First-principles data

We ran ωB97M-V/SMD//B3LYP-D4 on INT2 for Al–Sb cleavage by HBr in the AlSb cluster model Al(OH)2(H2O)-SbH2 in aqueous solution (3 further explicit waters, etchant at 1 mol/L, its parts already together, a path on which the metal first binds the new group; at this point: with the bond broken and a new group other than water on the metal) and found that its charge of the central Al in Knizia's intrinsic atomic orbital scheme is 1.38 e, its charge of the departing Sb atom in the intrinsic atomic orbital basis is -0.44 e and its Wiberg bond order of the new Al–Br bond is 0.64.